When CdZn₂In₂O₆ (R3m) is calculated with DFT-PBEsol, the hole mass (harmonic mean over directions) is 1.033 m_e, the shear modulus (Hill average) is 36.42 GPa, the Young's modulus (Hill average) is 100.4 GPa, the elastic constant C11 is 200.5 GPa and the elastic constant C12 is 133.9 GPa. When B₃PAsSb (Imm2) is calculated with rSCAN, the hole mass (harmonic mean over directions) is 0.229 m_e. When Ba₂MgS₂Br₂ (I4/mmm) is calculated with GLLB-SC, the hole mass (harmonic mean over directions) is 0.889 m_e. We ran r2SCAN+D3(BJ) on Ag₃ScIn₂Te₆ (C2) and found that its hole mass (harmonic mean over directions) is 0.455 m_e. When Na₂Be₂PAs (P6̄m2) is calculated with rSCAN, the hole mass (harmonic mean over directions) is 0.360 m_e. We ran DFT-r2SCAN on Mg3Zn5S5Te3 (P3m1) and found that its hole mass (harmonic mean over directions) is 0.394 m_e. We ran AK13 on B₄PAsSb₂ (R3m) and found that its hole mass (harmonic mean over directions) is 0.252 m_e. When Mg₃BeN₂O (P4/mmm) is calculated with DFT-PBEsol (remark: doubtful), the hole mass (harmonic mean over directions) is 1.199 m_e. We ran DFT-PBEsol on Ca2SrO3 (P-3m1) and found that its hole mass (harmonic mean over directions) is 0.812 m_e, its shear modulus (Hill average) is 70.75 GPa, its Young's modulus (Hill average) is 173.8 GPa, its elastic constant C11 is 196.6 GPa and its elastic constant C12 is 59.94 GPa. We ran DFT (LDA) on Ag₆P₂O₆SeS (R3) and found that its hole mass (harmonic mean over directions) is 0.729 m_e. When Au₂CaGeSe₂Te₂ (C2) is calculated with DFT-PBEsol, the hole mass (harmonic mean over directions) is 0.518 m_e, the shear modulus (Hill average) is 8.56 GPa, the Young's modulus (Hill average) is 23.18 GPa, the Poisson's ratio (Hill average) is 0.353, the longitudinal speed of sound in a polycrystal is 2.345 km/s and the transverse speed of sound in a polycrystal is 1.117 km/s. We ran vdW-DF-cx on Ca₄ZnO₅ (I4) (remark: doubtful) and found that its hole mass (harmonic mean over directions) is 1.098 m_e.